Cs2 Li1 S4 Ta1 (No. 70)
functional: DD-r2SCANH with spin-orbit coupling
smallest vertical gap relative to the band gap E_g, both from DD-r2SCANH: 0.00 eV